Computed values

At the RPA@r2SCAN level, Al₃Pd₂Sr (P6/mmm) shows an E_form of -0.7 eV per atom.

At the LDA level, ZnCu₂Sr₂O₂Se₂ (I4/mmm) shows an E_form of -1.6 eV per atom.